a collision-limit estimate on r2SCAN-D4//PBE0-D3(BJ) run on the gas-phase reaction MgEt2 → MgEt + Et (remark: not checked against measurements) finished: upper limit of log10 k∞ (k∞ in s⁻¹) at 200 °C = -3.0, upper limit of log10 k∞ (k∞ in s⁻¹) at 300 °C = 0.8, upper limit of log10 k∞ (k∞ in s⁻¹) at 400 °C = 3.6
a collision-limit estimate on ωB97M(2)//PBE0-D3(BJ) run on gas-phase reaction Mg(OEt)2 → Mg(OEt) + OEt (remark: not checked against measurements) finished: upper limit of log10 k∞ (k∞ in s⁻¹) at 200 °C = -22.8, upper limit of log10 k∞ (k∞ in s⁻¹) at 300 °C = -15.5, upper limit of log10 k∞ (k∞ in s⁻¹) at 400 °C = -10.3
a collision-limit estimate on ωB97M-V//PBE0-D3(BJ) run on gas-phase reaction B(CF3)Cl2 → BCl2 + CF3 (remark: not checked against measurements) finished: upper limit of log10 k∞ (k∞ in s⁻¹) at 200 °C = -28.6, upper limit of log10 k∞ (k∞ in s⁻¹) at 300 °C = -20.4, upper limit of log10 k∞ (k∞ in s⁻¹) at 400 °C = -14.6
a collision-limit estimate on PBE0-D3(BJ) run on gas-phase reaction Ru(EtCp)Me(CO)2 → Ru(EtCp)Me(CO) + CO (remark: not checked against measurements) finished: upper limit of log10 k∞ (k∞ in s⁻¹) at 200 °C = -5.7, upper limit of log10 k∞ (k∞ in s⁻¹) at 300 °C = -1.5, upper limit of log10 k∞ (k∞ in s⁻¹) at 400 °C = 1.4
a collision-limit estimate on ωB97M(2)//PBE0-D3(BJ) run on gas-phase reaction ZrHCl3 → ZrHCl2 + Cl (remark: not checked against measurements) finished: upper limit of log10 k∞ (k∞ in s⁻¹) at 200 °C = -37.1, upper limit of log10 k∞ (k∞ in s⁻¹) at 300 °C = -27.6, upper limit of log10 k∞ (k∞ in s⁻¹) at 400 °C = -21.0
a collision-limit estimate on r2SCAN-D4//PBE0-D3(BJ) run on the gas-phase reaction Ir(C5Me5)(chd) → Ir(C5Me5) + chd, chd: 1,3-cyclohexadiene (remark: not checked against measurements) finished: upper limit of log10 k∞ (k∞ in s⁻¹) at 200 °C = -26.5, upper limit of log10 k∞ (k∞ in s⁻¹) at 300 °C = -18.0, upper limit of log10 k∞ (k∞ in s⁻¹) at 400 °C = -12.1
a collision-limit estimate on PBE0-D3(BJ) run on gas-phase reaction BH2 → BH + H (remark: not checked against measurements) finished: upper limit of log10 k∞ (k∞ in s⁻¹) at 200 °C = -24.6, upper limit of log10 k∞ (k∞ in s⁻¹) at 300 °C = -17.6, upper limit of log10 k∞ (k∞ in s⁻¹) at 400 °C = -12.7
a collision-limit estimate on ωB97M-V//PBE0-D3(BJ) run on the gas-phase reaction MoCl5 → MoCl4 + Cl (remark: not checked against measurements) finished: upper limit of log10 k∞ (k∞ in s⁻¹) at 200 °C = -1.3, upper limit of log10 k∞ (k∞ in s⁻¹) at 300 °C = 1.8, upper limit of log10 k∞ (k∞ in s⁻¹) at 400 °C = 4.0
a collision-limit estimate on CCSD(T)//PBE0-D3(BJ) run on gas-phase reaction WI2 → WI + I (remark: not checked against measurements) finished: upper limit of log10 k∞ (k∞ in s⁻¹) at 200 °C = -18.3, upper limit of log10 k∞ (k∞ in s⁻¹) at 300 °C = -12.4, upper limit of log10 k∞ (k∞ in s⁻¹) at 400 °C = -8.3
a collision-limit estimate on CCSD(T)//PBE0-D3(BJ) run on gas-phase reaction Mn(SiH3)(CO)5 → Mn(CO)5 + SiH3 (remark: not checked against measurements; a large T1 diagnostic) finished: upper limit of log10 k∞ (k∞ in s⁻¹) at 200 °C = -11.8, upper limit of log10 k∞ (k∞ in s⁻¹) at 300 °C = -6.6, upper limit of log10 k∞ (k∞ in s⁻¹) at 400 °C = -3.0
a collision-limit estimate on CCSD(T)//PBE0-D3(BJ) run on the gas-phase reaction LaCp2Me → LaCp2 + Me (remark: not checked against measurements; a large T1 diagnostic) finished: upper limit of log10 k∞ (k∞ in s⁻¹) at 200 °C = -13.0, upper limit of log10 k∞ (k∞ in s⁻¹) at 300 °C = -7.9, upper limit of log10 k∞ (k∞ in s⁻¹) at 400 °C = -4.3
a collision-limit estimate on ωB97M(2)//PBE0-D3(BJ) run on gas-phase reaction La(SiMe3)Cl2 → LaCl2 + SiMe3 (remark: not checked against measurements) finished: upper limit of log10 k∞ (k∞ in s⁻¹) at 200 °C = -6.5, upper limit of log10 k∞ (k∞ in s⁻¹) at 300 °C = -2.1, upper limit of log10 k∞ (k∞ in s⁻¹) at 400 °C = 1.0
a collision-limit estimate on ωB97M(2)//PBE0-D3(BJ) run on gas-phase reaction SiF3(SMe) → SiF3 + SMe (remark: not checked against measurements) finished: upper limit of log10 k∞ (k∞ in s⁻¹) at 200 °C = -24.5, upper limit of log10 k∞ (k∞ in s⁻¹) at 300 °C = -17.0, upper limit of log10 k∞ (k∞ in s⁻¹) at 400 °C = -11.7
a collision-limit estimate on ωB97M(2)//PBE0-D3(BJ) run on gas-phase reaction InCl2(OAc) → InCl2 + OAc (remark: not checked against measurements) finished: upper limit of log10 k∞ (k∞ in s⁻¹) at 200 °C = -24.8, upper limit of log10 k∞ (k∞ in s⁻¹) at 300 °C = -17.0, upper limit of log10 k∞ (k∞ in s⁻¹) at 400 °C = -11.6
a collision-limit estimate on CCSD(T)//PBE0-D3(BJ) run on gas-phase reaction TaFCl4 → TaCl4 + F (remark: not checked against measurements) finished: upper limit of log10 k∞ (k∞ in s⁻¹) at 200 °C = -39.7, upper limit of log10 k∞ (k∞ in s⁻¹) at 300 °C = -29.8, upper limit of log10 k∞ (k∞ in s⁻¹) at 400 °C = -22.8
a collision-limit estimate on ωB97M-V//PBE0-D3(BJ) run on the gas-phase reaction Ir(C5Me5)(C2H4)2 → Ir(C2H4)2 + C5Me5 (remark: not checked against measurements) finished: upper limit of log10 k∞ (k∞ in s⁻¹) at 200 °C = -18.4, upper limit of log10 k∞ (k∞ in s⁻¹) at 300 °C = -11.5, upper limit of log10 k∞ (k∞ in s⁻¹) at 400 °C = -6.7